Calculated properties

When monoclinic aluminum trichloride in No. 12 (-0.5% uniaxial deformation along [010]) is calculated with PBE+D3(BJ), the longest distance from Cl to its first shell of neighbours is 2.331 Å and the mean transverse strain is 0.095 %.